Relaxed structures from a DFT study of interstitial Be at the As core of the 90° Shockley partial in BAs (F-43m)

They can include metastable forms and reference structures, such as a clean host or a free molecule. Learned potentials proposed many of the starting structures, and made any amorphous part.

The defect in the dipole's cell (As288B288Be, charge -1), relaxed in r2SCAN:
577
Lattice="16.5858 -16.6472 0.0114 18.557 16.6472 -0.0169 0 0 13.5337" pbc="T T T"
As 17.337 -14.205 0.021
B 19.248 -13.498 0.022
As 13.288 -11.442 0.013
As 19.154 -11.426 0.015
B 15.239 -10.738 0.014
B 21.07 -10.707 0.009
As 15.203 -8.654 0.011
As 21.035 -8.655 0.007
B 17.159 -7.966 0.011
As 17.175 -5.889 0.012
B 24.91 -5.286 0.011
B 7.258 -5.173 0.006
B 13.26 -5.174 0.006
B 19.135 -5.203 0.01
As 24.94 -3.257 0.007
As 30.607 -3.172 0.01
As 7.19 -3.08 0
As 13.337 -3.086 0.008
As 19.217 -3.129 0.013
B 26.848 -2.559 -0.003
B 3.218 -2.432 0.022
B 15.348 -2.414 0.01
B 21.183 -2.449 0.008
As 21.39 -0.376 0.003
As 15.566 -0.338 0.023
B 17.548 0.35 0.009
B 0.999 0.353 0.034
As 17.789 2.423 0.011
As 6.495 2.488 0.005
As 12.064 2.556 0.022
B 19.78 3.112 0.01
B 13.998 3.182 0.009
As 25.864 5.082 0.002
As 14.076 5.234 0.007
As 19.891 5.188 0.007
B 16.019 5.909 0.005
B 21.877 5.862 0.008
B 27.848 5.861 -0.002
As 16.05 7.972 0.004
As 21.909 7.951 0.004
B 23.88 8.641 0.005
B 12.183 8.663 0.011
B 17.994 8.662 0.001
As 12.164 10.713 0.023
As 17.974 10.734 0
As 23.862 10.742 0
B 14.087 11.412 0.002
B 19.915 11.43 0
As 19.838 13.508 0.001
B 15.929 14.188 -0.005
As 2.995 -0.34 0.065
B 6.745 0.393 0.076
B 11.602 0.572 0.294
B 9.949 0.566 0.991
B 27.515 0.109 1.448
As 9.327 2.543 1.525
B 10.278 -5.127 1.647
As 10.301 -3.007 1.588
B 7.366 5.971 1.642
As 14.412 -14.211 1.707
B 16.34 -13.504 1.711
As 16.237 -11.429 1.706
As 22.042 -11.396 1.691
B 12.262 -10.754 1.703
B 18.173 -10.734 1.705
As 12.25 -8.658 1.696
As 18.134 -8.661 1.702
As 23.931 -8.644 1.676
B 8.292 -7.969 1.703
B 14.216 -7.957 1.704
B 20.074 -7.967 1.7
B 25.875 -7.991 1.693
As 25.866 -5.958 1.701
As 14.23 -5.868 1.705
As 20.086 -5.903 1.701
As 8.289 -5.843 1.693
B 16.208 -5.191 1.705
B 22.032 -5.23 1.696
B 27.778 -5.233 1.732
As 22.098 -3.166 1.7
As 4.246 -3.107 1.715
As 16.287 -3.111 1.71
B 24.051 -2.531 1.708
B 29.642 -2.477 1.708
B 6.202 -2.367 1.726
B 12.381 -2.354 1.682
B 18.272 -2.428 1.704
As 24.241 -0.462 1.706
As 18.456 -0.352 1.706
As 29.469 -0.399 1.672
B 20.442 0.333 1.691
B 33.237 0.348 1.687
B 14.687 0.366 1.726
As 26.754 2.239 1.721
As 14.897 2.444 1.701
As 20.735 2.401 1.699
As 3.647 2.454 1.706
Be 28.908 2.987 1.697
B 16.858 3.127 1.702
B 22.781 3.055 1.698
B 5.524 3.195 1.687
B 11.178 3.308 1.682
As 22.862 5.147 1.697
As 16.964 5.201 1.696
As 28.84 5.183 1.689
As 11.203 5.314 1.689
B 24.87 5.799 1.701
B 13.14 5.945 1.693
B 18.927 5.889 1.696
As 24.884 7.932 1.693
As 13.153 7.986 1.696
As 18.966 7.966 1.693
B 15.086 8.669 1.692
B 20.927 8.656 1.693
As 15.064 10.729 1.691
As 20.911 10.742 1.692
B 16.991 11.425 1.69
B 22.866 11.45 1.692
As 16.914 13.494 1.685
B 18.83 14.2 1.688
As 18.62 16.293 1.693
As 27.736 -3.161 1.756
As 12.724 -0.281 1.766
B 3.971 0.374 1.767
As 6.036 -0.268 1.865
B 26.141 0.158 2.264
As 9.845 -0.236 3.025
B 8.353 3.279 3.247
B 9.401 -2.3 3.289
As 8.331 5.302 3.312
As 17.34 -14.204 3.404
B 19.25 -13.493 3.405
As 13.291 -11.444 3.392
As 19.153 -11.426 3.397
B 15.241 -10.74 3.397
B 21.073 -10.723 3.39
As 9.275 -8.675 3.403
As 15.204 -8.657 3.393
As 21.034 -8.667 3.389
B 11.25 -7.952 3.383
B 17.159 -7.969 3.394
B 22.965 -7.984 3.376
As 17.174 -5.893 3.394
As 22.961 -5.946 3.388
As 11.255 -5.834 3.367
B 24.902 -5.321 3.394
B 13.248 -5.158 3.397
B 19.133 -5.207 3.393
B 7.309 -5.114 3.394
As 24.898 -3.305 3.411
As 30.623 -3.174 3.389
As 13.304 -3.062 3.407
As 19.21 -3.135 3.393
As 7.297 -2.976 3.39
B 21.17 -2.459 3.392
B 3.201 -2.436 3.398
B 15.33 -2.407 3.406
As 21.329 -0.383 3.383
As 32.335 -0.372 3.382
As 2.977 -0.342 3.413
As 15.539 -0.332 3.444
B 23.285 0.26 3.371
B 30.369 0.319 3.379
B 1.003 0.355 3.392
B 11.786 0.397 3.441
B 17.539 0.351 3.417
As 23.71 2.326 3.425
As 17.789 2.425 3.395
As 30.047 2.376 3.433
As 12.026 2.485 3.37
As 6.473 2.557 3.392
B 13.974 3.146 3.389
B 19.781 3.112 3.389
B 31.969 3.122 3.403
As 25.865 5.086 3.408
As 14.063 5.214 3.383
As 19.893 5.191 3.386
B 16.011 5.895 3.385
B 21.881 5.869 3.383
B 27.851 5.86 3.385
B 10.252 5.974 3.373
As 10.25 8.001 3.381
As 16.045 7.962 3.381
As 21.917 7.962 3.382
B 12.188 8.663 3.383
B 17.99 8.656 3.383
B 23.894 8.659 3.38
As 12.174 10.707 3.39
As 17.971 10.729 3.38
As 23.889 10.775 3.378
B 14.093 11.411 3.382
B 19.91 11.425 3.381
As 19.83 13.502 3.378
B 15.94 14.188 3.379
B 26.778 -2.578 3.534
B 25.821 2.919 3.466
B 6.927 0.561 3.69
As 26.394 -0.609 4.055
B 8.57 0.556 4.399
As 9.192 2.523 4.925
As 10.289 -3.006 5.039
As 24.141 -0.59 5.014
B 7.372 5.955 5.029
As 14.434 -14.213 5.099
B 16.355 -13.506 5.105
As 16.239 -11.432 5.091
As 22.039 -11.389 5.09
B 12.289 -10.749 5.085
B 18.173 -10.736 5.09
As 12.253 -8.654 5.076
As 18.131 -8.666 5.087
As 23.934 -8.652 5.064
B 8.288 -7.962 5.088
B 14.22 -7.96 5.084
B 20.068 -7.977 5.083
B 25.872 -7.988 5.084
As 25.869 -5.959 5.093
As 14.233 -5.872 5.083
As 20.074 -5.918 5.085
As 8.287 -5.844 5.085
B 22.013 -5.254 5.081
B 27.807 -5.31 5.11
B 16.211 -5.194 5.086
B 10.272 -5.126 5.064
As 27.796 -3.284 5.143
As 22.05 -3.21 5.091
As 4.226 -3.126 5.082
As 16.295 -3.116 5.088
B 23.977 -2.606 5.094
B 29.66 -2.507 5.086
B 6.161 -2.371 5.08
B 18.278 -2.428 5.087
B 12.332 -2.347 5.12
As 18.474 -0.352 5.095
As 29.511 -0.416 5.054
B 20.446 0.339 5.08
B 33.271 0.347 5.067
B 3.852 0.369 5.12
B 14.567 0.373 5.148
As 14.88 2.443 5.09
As 20.719 2.41 5.086
As 3.643 2.459 5.087
B 16.853 3.123 5.084
B 22.738 3.081 5.083
B 29.002 3.082 5.11
B 5.528 3.213 5.089
B 11.129 3.18 5.056
As 11.176 5.24 5.059
As 16.961 5.199 5.079
As 22.849 5.166 5.078
As 28.89 5.171 5.073
B 24.853 5.831 5.078
B 13.12 5.908 5.071
B 18.927 5.885 5.078
As 24.876 7.949 5.073
As 13.144 7.962 5.071
As 18.965 7.962 5.075
B 15.083 8.648 5.07
B 20.925 8.65 5.074
As 15.069 10.706 5.065
As 20.907 10.734 5.071
B 16.994 11.417 5.072
B 22.859 11.437 5.07
As 16.925 13.489 5.067
B 18.843 14.198 5.073
As 18.658 16.294 5.076
As 5.802 -0.287 5.169
As 12.491 -0.257 5.242
As 27.02 2.341 5.16
B 27.577 0.314 5.358
As 8.675 -0.266 6.404
As 11.268 -5.856 6.749
B 9.136 -2.33 6.664
B 23.395 0.295 6.735
B 30.42 0.292 6.732
As 23.737 2.361 6.746
B 8.35 3.256 6.658
As 8.323 5.284 6.715
B 10.25 5.947 6.749
As 17.351 -14.205 6.794
B 19.258 -13.496 6.792
As 13.292 -11.445 6.78
As 19.158 -11.423 6.782
B 15.243 -10.74 6.783
B 21.074 -10.704 6.777
As 9.282 -8.682 6.778
As 15.202 -8.657 6.779
As 21.039 -8.65 6.775
B 11.255 -7.965 6.765
B 17.158 -7.967 6.779
B 22.976 -7.966 6.76
As 17.172 -5.89 6.78
As 22.982 -5.919 6.771
B 24.93 -5.266 6.785
B 7.256 -5.17 6.774
B 13.259 -5.175 6.774
B 19.132 -5.205 6.778
As 24.959 -3.216 6.798
As 30.646 -3.223 6.757
As 7.189 -3.078 6.768
As 13.336 -3.087 6.776
As 19.207 -3.13 6.783
B 21.171 -2.454 6.778
B 3.221 -2.434 6.79
B 15.347 -2.414 6.779
As 21.381 -0.377 6.751
As 32.37 -0.375 6.753
As 3.005 -0.341 6.835
As 15.565 -0.338 6.793
B 1.016 0.353 6.805
B 6.745 0.392 6.843
B 17.548 0.35 6.78
As 17.786 2.424 6.779
As 30.011 2.371 6.793
As 6.496 2.487 6.771
As 12.063 2.555 6.788
B 25.828 3.012 6.776
B 19.776 3.113 6.777
B 31.956 3.122 6.777
B 13.998 3.182 6.773
As 25.85 5.126 6.765
As 14.075 5.234 6.769
As 19.889 5.19 6.772
B 27.847 5.839 6.76
B 16.019 5.908 6.769
B 21.874 5.866 6.772
As 10.251 7.977 6.756
As 16.051 7.969 6.766
As 21.907 7.954 6.769
B 12.193 8.632 6.769
B 23.877 8.644 6.767
B 17.995 8.659 6.767
As 12.186 10.666 6.779
As 17.977 10.73 6.765
As 23.86 10.744 6.764
B 14.106 11.374 6.756
B 19.917 11.428 6.765
As 19.842 13.505 6.767
B 15.948 14.178 6.757
B 26.911 -2.592 6.852
As 27.247 -0.592 7.145
B 11.601 0.571 7.061
B 9.949 0.565 7.758
As 29.498 -0.559 8.338
As 9.327 2.541 8.292
As 23.931 -8.65 8.444
B 10.278 -5.125 8.414
As 10.301 -3.006 8.355
B 12.381 -2.353 8.45
As 24.208 -0.41 8.445
B 11.178 3.305 8.449
B 7.365 5.966 8.409
As 14.427 -14.215 8.475
B 16.352 -13.502 8.479
As 16.243 -11.429 8.473
As 22.043 -11.397 8.459
B 12.261 -10.787 8.469
B 18.178 -10.731 8.472
As 12.236 -8.674 8.463
As 18.137 -8.659 8.469
B 8.292 -7.967 8.47
B 14.21 -7.97 8.471
B 20.077 -7.962 8.467
B 25.873 -8.005 8.459
As 25.871 -5.977 8.468
As 14.225 -5.875 8.472
As 20.09 -5.898 8.468
As 8.289 -5.841 8.46
B 27.809 -5.341 8.494
B 16.205 -5.194 8.473
B 22.038 -5.219 8.463
As 27.811 -3.324 8.526
As 22.103 -3.152 8.467
As 4.246 -3.109 8.483
As 16.285 -3.113 8.479
B 29.707 -2.589 8.457
B 24.054 -2.493 8.477
B 6.201 -2.366 8.494
B 18.271 -2.427 8.475
As 18.467 -0.352 8.474
As 12.724 -0.28 8.534
B 20.464 0.337 8.46
B 33.256 0.344 8.45
B 3.975 0.373 8.538
B 14.687 0.368 8.495
As 26.735 2.309 8.502
As 14.895 2.446 8.469
As 20.737 2.407 8.463
As 3.654 2.453 8.475
B 28.89 2.969 8.461
B 16.856 3.128 8.47
B 22.777 3.069 8.463
B 5.528 3.194 8.454
As 28.833 5.112 8.455
As 16.962 5.202 8.464
As 22.859 5.16 8.461
As 11.204 5.309 8.456
B 24.862 5.831 8.469
B 13.143 5.935 8.46
B 18.927 5.889 8.464
As 24.878 7.949 8.46
As 13.16 7.97 8.463
As 18.965 7.966 8.461
B 15.091 8.658 8.46
B 20.926 8.656 8.461
As 15.073 10.713 8.459
As 20.91 10.741 8.46
B 16.997 11.418 8.456
B 22.866 11.448 8.459
As 16.923 13.486 8.452
B 18.836 14.197 8.456
As 18.634 16.29 8.462
As 6.038 -0.268 8.634
B 26.162 0.283 8.562
As 9.845 -0.236 9.792
B 8.354 3.276 10.015
B 11.25 -7.955 10.15
B 22.968 -7.979 10.142
As 11.255 -5.835 10.133
B 9.401 -2.299 10.056
As 32.309 -0.378 10.111
B 30.302 0.302 10.097
As 29.986 2.377 10.124
As 12.026 2.485 10.138
B 31.944 3.115 10.137
As 8.331 5.299 10.079
B 10.252 5.968 10.14
As 10.251 7.992 10.149
As 23.888 10.777 10.148
As 19.829 13.5 10.149
B 15.943 14.181 10.142
As 17.349 -14.204 10.168
B 19.256 -13.493 10.17
As 13.288 -11.451 10.16
As 19.156 -11.425 10.164
B 15.241 -10.744 10.162
B 21.075 -10.72 10.157
As 9.28 -8.685 10.159
As 15.203 -8.661 10.161
As 21.037 -8.663 10.156
B 17.16 -7.969 10.16
As 17.177 -5.892 10.161
As 22.969 -5.937 10.152
B 24.908 -5.307 10.151
B 13.248 -5.16 10.164
B 19.136 -5.202 10.159
B 7.308 -5.111 10.16
As 24.929 -3.282 10.159
As 30.642 -3.209 10.169
As 13.304 -3.063 10.174
As 19.218 -3.128 10.16
As 7.296 -2.975 10.157
B 26.843 -2.611 10.192
B 3.201 -2.438 10.167
B 15.331 -2.407 10.174
B 21.181 -2.444 10.159
As 21.367 -0.37 10.16
As 2.977 -0.344 10.183
As 15.543 -0.331 10.21
B 23.336 0.289 10.154
B 1.002 0.353 10.163
B 11.785 0.397 10.209
B 17.548 0.352 10.184
As 17.791 2.426 10.161
As 23.72 2.353 10.18
As 6.474 2.556 10.161
B 25.822 3.011 10.207
B 13.973 3.146 10.159
B 19.782 3.112 10.156
As 25.847 5.123 10.179
As 14.062 5.214 10.155
As 19.893 5.191 10.154
B 27.846 5.835 10.156
B 16.011 5.896 10.156
B 21.881 5.87 10.154
As 16.044 7.963 10.155
As 21.916 7.963 10.151
B 12.196 8.635 10.158
B 17.99 8.655 10.153
B 23.893 8.662 10.153
As 12.188 10.664 10.169
As 17.97 10.728 10.151
B 14.103 11.385 10.156
B 19.91 11.424 10.15
As 26.599 -0.6 10.303
B 6.927 0.56 10.459
B 8.57 0.556 11.168
B 27.573 0.301 11.73
As 9.193 2.523 11.694
As 14.424 -14.213 11.848
B 12.286 -10.751 11.85
As 12.252 -8.656 11.842
As 23.933 -8.653 11.829
B 8.287 -7.963 11.849
B 20.072 -7.971 11.848
B 25.871 -7.987 11.846
As 14.234 -5.872 11.849
As 20.083 -5.908 11.85
As 8.287 -5.845 11.845
B 22.025 -5.235 11.844
B 10.271 -5.127 11.83
As 22.083 -3.18 11.847
As 10.289 -3.006 11.805
B 24.023 -2.562 11.845
B 29.65 -2.504 11.836
B 6.16 -2.371 11.847
As 24.268 -0.537 11.795
As 29.481 -0.421 11.805
B 33.229 0.345 11.828
As 27.009 2.327 11.837
B 28.987 3.078 11.823
B 11.129 3.181 11.825
As 11.176 5.241 11.829
As 16.962 5.199 11.848
As 22.851 5.164 11.85
As 28.886 5.168 11.843
B 13.12 5.91 11.847
B 18.928 5.885 11.847
B 7.371 5.955 11.795
As 24.877 7.948 11.848
As 18.965 7.962 11.844
B 20.925 8.649 11.844
B 15.081 8.652 11.848
As 20.906 10.734 11.841
B 16.99 11.421 11.842
B 22.859 11.437 11.84
As 16.917 13.493 11.841
B 18.836 14.199 11.842
As 18.635 16.292 11.836
B 16.349 -13.508 11.851
As 16.237 -11.432 11.856
As 22.038 -11.389 11.857
B 18.173 -10.735 11.855
As 18.133 -8.663 11.853
B 14.219 -7.96 11.85
As 25.865 -5.959 11.852
B 27.802 -5.304 11.859
B 16.213 -5.193 11.852
As 27.786 -3.277 11.87
As 4.225 -3.126 11.851
As 16.298 -3.115 11.854
B 18.284 -2.426 11.853
B 12.332 -2.347 11.886
As 18.486 -0.351 11.862
As 5.801 -0.288 11.938
B 20.464 0.339 11.854
B 3.851 0.369 11.888
B 14.568 0.373 11.914
As 14.881 2.443 11.859
As 20.725 2.41 11.85
As 3.643 2.459 11.855
B 16.854 3.123 11.852
B 22.742 3.079 11.85
B 5.527 3.213 11.856
B 24.854 5.831 11.86
As 13.143 7.963 11.853
As 15.063 10.713 11.85
As 12.492 -0.257 12.008
As 8.675 -0.266 13.171
As 26.682 -0.53 13.305
B 9.136 -2.331 13.431
B 8.35 3.259 13.426
As 9.275 -8.675 13.534
B 11.255 -7.964 13.531
B 22.968 -7.972 13.524
As 11.269 -5.856 13.514
As 22.972 -5.93 13.534
As 32.329 -0.372 13.523
B 23.398 0.274 13.504
B 30.378 0.308 13.492
As 23.725 2.334 13.512
As 30.048 2.367 13.487
B 25.809 2.914 13.523
B 31.965 3.122 13.511
As 8.323 5.287 13.482
B 10.25 5.954 13.517
As 10.248 7.988 13.523
